HSE06-D3(BJ)//r2SCAN+rVV10 with a CCSD(T) cluster correction run on chlorine-covered α-cristobalite SiO₂(101) at 4.9 Cl atoms/nm², etch step (*O)3SiCl + HF(g) + HF(g) → (*O)2SiClF + *OH + HF(g) (HF breaking the Si-O back bond, with a second HF as the proton's relay), in-plane cell area of 1.63 nm² (remark: not checked against measurements) finished: total adsorption energy of the two co-adsorbed reactants (negative for exothermic adsorption) = -0.48 eV, ΔE_rxn with reactants and products at infinite separation = 0.66 eV, reaction energy from separated reactants to adsorbed products = 0.51 eV